Simulation summary

Calculations on the point defect In_Sb in Hf₂Ti₂BiSb in I4mm (1 in 5) with DFT (r2SCAN) yield a substitution energy of 1.2 eV.

With hybrid DFT (HSE06), we obtain for the point defect Co_Ir (8-fold site) in Ir₂PtNiAl₄ in P4mm (1 in 8) a substitution energy of 1.5 eV.

With optB88-vdW, we obtain for Ti substituting for Zr in HfZrAsP in P63mc (1 in 8) (remark: doubtful: it includes the strain energy of another functional's geometry) a substitution energy of 0.7 eV.

Calculations on the point defect Se_Cl in ZrCl₂I₂ in P2/c (1 in 12) with r2SCAN+D3(BJ) yield a substitution energy of 2.5 eV.

Calculations on the point defect Zr_Y in YNi₅B₂ in Immm (1 in 4) with hybrid DFT (HSE06) yield a substitution energy of 0.1 eV.

With DFT (r2SCAN), we obtain for the point defect Bi_Pt in diplatinum silicide (Pt₂Si) in I4/mmm (1 in 32) a substitution energy of 4.4 eV.

With DFT-PBEsol, we obtain for the point defect Se_Te in ordered Hg₀.₅Zn₀.₅S₀.₅Te₀.₅ in P6₃mc (1 in 8) a substitution energy of -0.4 eV.

With DFT (r2SCAN), we obtain for the point defect Ga_In (site 3 of 6) in In₆AsSb₅ in P1 (1 in 18) a substitution energy of 0.0 eV.